Simulation summary

1. second transition state in the aqueous oxidation of the Ge-H bond of GeH(SiH3)(OH)-H (a cluster model of SiGe) by HO2⁻, 3 further explicit waters, etchant at 1 mol/L, multistep oxidation; at this point: H-O forms, Ge-H breaks and O-O breaks: B3LYP-D4/C-PCM Ge-H distance (bond to the leaving group) 1.651 Å, magnitude of the imaginary frequency 860 cm-1
2. transition state in the aqueous cleavage of the Ge-H bond of GeH(GeH3)2-H (a cluster model of germanium) by F⁻, 2 further explicit waters, etchant at 1 mol/L, direct path with no adduct; at this point: Ge-F forms, Ge-H breaks and H transfer: B3LYP-D4/C-PCM Ge-H distance (bond to the leaving group) 2.175 Å, magnitude of the imaginary frequency 485 cm-1, Ge-F distance (forming bond) 1.889 Å, angle between the forming bond and the bond to the leaving group 175 degrees
3. gaseous GeH2(OH)2, name: dihydroxygermane: ωB97X-D3(BJ) Ge-H distance (center to ligand) 1.530 Å, Ge-O distance (center to ligand) 1.777 Å, H-Ge-H angle 116 degrees, smallest H-Ge-O angle 104 degrees, largest H-Ge-O angle 112 degrees, O-Ge-O angle 110 degrees
4. second transition state in the aqueous cleavage of the Ge-H bond of Ge(GeH3)2F-H (a cluster model of germanium) by HF2⁻, 3 further explicit waters, etchant at 1 mol/L, associative path; at this point: Ge-H breaks and H transfer: B3LYP-D4/C-PCM Ge-H distance (bond to the leaving group) 1.948 Å, magnitude of the imaginary frequency 509 cm-1
5. first intermediate in the aqueous cleavage of the Ge-H bond of Ge(GeH3)2(OH)-H (a cluster model of germanium) by OH⁻, 3 further explicit waters, etchant at 1 mol/L, associative path; at this point: adduct: B3LYP-D4/C-PCM Ge-H distance (bond to the leaving group) 1.540 Å
6. second transition state in the aqueous oxidation of the Ge-H bond of Ge(SiH3)F2-H (a cluster model of SiGe) by HO2⁻, 3 further explicit waters, etchant at 1 mol/L, multistep oxidation; at this point: H-O forms, Ge-H breaks and O-O breaks: B3LYP-D4/C-PCM Ge-H distance (bond to the leaving group) 1.673 Å, magnitude of the imaginary frequency 858 cm-1
7. gaseous GeH(OH)3, name: trihydroxygermane: ωB97X-D3(BJ) Ge-H distance (center to ligand) 1.523 Å, Ge-O distance (center to ligand) 1.767 Å, smallest H-Ge-O angle 106 degrees, largest H-Ge-O angle 114 degrees, smallest O-Ge-O angle 103 degrees, largest O-Ge-O angle 111 degrees
8. fifth transition state in the aqueous oxidation of the Ge-H bond of GeF3-H by HO2⁻, 3 further explicit waters, etchant at 1 mol/L, multistep oxidation; at this point: H-O forms, Ge-H breaks and O-O breaks: B3LYP-D4/C-PCM Ge-H distance (bond to the leaving group) 1.625 Å, magnitude of the imaginary frequency 755 cm-1
9. gaseous GeH2(OMe)⁻, singlet, anion of: dihydrido(methoxo)germanium: ωB97X-D3(BJ) Ge-H distance (center to ligand) 1.628 Å, Ge-O distance 1.888 Å, H-Ge-H angle 92 degrees, H-Ge-O angle 96 degrees
10. gaseous GeH3(SiH3), name: (silyl)germane: ωB97X-D3(BJ) Ge-H distance (center to ligand) 1.535 Å, Ge-Si distance 2.365 Å, H-Ge-H angle 108 degrees, H-Ge-Si angle 111 degrees
11. transition state in the aqueous oxidation of the Ge-H bond of GeH(GeH3)2-H (a cluster model of germanium) by HOCl, 3 further explicit waters, etchant at 1 mol/L, one-step oxidation; at this point: Ge-O forms, H-O forms, Ge-H breaks and O-Cl breaks: B3LYP-D4/C-PCM Ge-H distance (bond to the leaving group) 1.648 Å, magnitude of the imaginary frequency 709 cm-1, Ge-O distance (forming bond) 3.011 Å, angle between the forming bond and the bond to the leaving group 9 degrees
12. gaseous GeH(OH)2⁺, singlet, cation of: hydridodihydroxogermanium: ωB97X-D3(BJ) Ge-H distance (center to ligand) 1.509 Å, Ge-O distance (center to ligand) 1.699 Å, smallest H-Ge-O angle 118 degrees, largest H-Ge-O angle 127 degrees, O-Ge-O angle 114 degrees
13. second intermediate in the aqueous cleavage of the Ge-H bond of Ge(SiH3)2(OH)-H (a cluster model of SiGe) by OH⁻, 3 further explicit waters, etchant at 1 mol/L, associative path; at this point: with the bond broken and a new group on the center: B3LYP-D4/C-PCM Ge-H distance (bond to the leaving group) 3.391 Å
14. intermediate in the aqueous cleavage of the Ge-H bond of GeH(GeH3)F-H (a cluster model of germanium) by HF, 3 further explicit waters, etchant at 1 mol/L, associative path; at this point: adduct: B3LYP-D4/C-PCM Ge-H distance (bond to the leaving group) 1.536 Å
15. second transition state in the aqueous oxidation of the Ge-H bond of Ge(GeH3)(OH)2-H (a cluster model of germanium) by HO2⁻, 3 further explicit waters, etchant at 1 mol/L, multistep oxidation; at this point: H-O forms, Ge-H breaks and O-O breaks: B3LYP-D4/C-PCM Ge-H distance (bond to the leaving group) 1.669 Å, magnitude of the imaginary frequency 799 cm-1
16. transition state in the aqueous cleavage of the Ge-H bond of GeH(GeH3)2-H (a cluster model of germanium) by HF2⁻, 6 further explicit waters, etchant at 1 mol/L, direct path with no adduct; at this point: Ge-F forms, Ge-H breaks and H transfer: B3LYP-D4/C-PCM Ge-H distance (bond to the leaving group) 1.955 Å, magnitude of the imaginary frequency 536 cm-1, Ge-F distance (forming bond) 2.021 Å, angle between the forming bond and the bond to the leaving group 178 degrees
17. second transition state in the aqueous oxidation of the Ge-H bond of GeH(GeH3)F-H (a cluster model of germanium) by peracetic acid, 3 further explicit waters, etchant at 1 mol/L, multistep oxidation; at this point: Ge-O forms, H-O forms, Ge-H breaks and O-O breaks: B3LYP-D4/C-PCM Ge-H distance (bond to the leaving group) 1.630 Å, magnitude of the imaginary frequency 783 cm-1, Ge-O distance (forming bond) 3.010 Å, angle between the forming bond and the bond to the leaving group 5 degrees
18. the second transition state in the aqueous cleavage of the Ge-H bond of Ge(OH)3-H by HF2⁻, 3 further explicit waters, etchant at 1 mol/L, associative path; at this point: Ge-H breaks and H transfer: B3LYP-D4/C-PCM Ge-H distance (bond to the leaving group) 1.924 Å, magnitude of the imaginary frequency 644 cm-1
19. gaseous GeHBr3⁻, doublet, anion of: tribromogermane: ωB97X-D3(BJ) Ge-H distance 1.554 Å, shortest Ge-Br distance (center to ligand) 2.390 Å, longest Ge-Br distance (center to ligand) 2.525 Å, smallest Br-Ge-Br angle 105 degrees, largest Br-Ge-Br angle 145 degrees, smallest Br-Ge-H angle 96 degrees
20. gaseous GeH3(SiMe3), name: (trimethylsilyl)germane: ωB97X-D3(BJ) Ge-H distance (center to ligand) 1.542 Å, Ge-Si distance 2.369 Å, H-Ge-H angle 107 degrees, H-Ge-Si angle 112 degrees
21. second transition state in the aqueous cleavage of the Ge-H bond of GeH(GeH3)2-H (a cluster model of germanium) by OH⁻ with N(CH3)4⁺, 3 further explicit waters, etchant at 1 mol/L, its parts already together, direct path with no adduct; at this point: H transfer: B3LYP-D4/C-PCM Ge-H distance (bond to the leaving group) 3.388 Å, magnitude of the imaginary frequency 1152 cm-1
22. second intermediate in the aqueous cleavage of the Ge-H bond of Ge(GeH3)(OH)2-H (a cluster model of germanium) by F⁻, 3 further explicit waters, etchant at 1 mol/L, associative path; at this point: with the bond broken and a new group on the center: B3LYP-D4/C-PCM Ge-H distance (bond to the leaving group) 3.523 Å, Ge-F distance (new bond) 1.803 Å, angle between the new bond and the bond to the leaving group 132 degrees
23. transition state in the aqueous cleavage of the Ge-H bond of Ge(GeH3)2(SiH3)-H (a cluster model of SiGe) by water, 3 further explicit waters, in pure water, direct path with no adduct; at this point: Ge-O forms, Ge-H breaks and 4 H transfers: B3LYP-D4/C-PCM Ge-H distance (bond to the leaving group) 1.824 Å, magnitude of the imaginary frequency 402 cm-1, Ge-O distance (forming bond) 2.120 Å, angle between the forming bond and the bond to the leaving group 172 degrees
24. gaseous GeH2(NH2)2⁺, doublet, cation of: diaminogermane: ωB97X-D3(BJ) Ge-H distance (center to ligand) 1.512 Å, Ge-N distance (center to ligand) 1.862 Å, H-Ge-H angle 123 degrees, H-Ge-N angle 110 degrees, N-Ge-N angle 87 degrees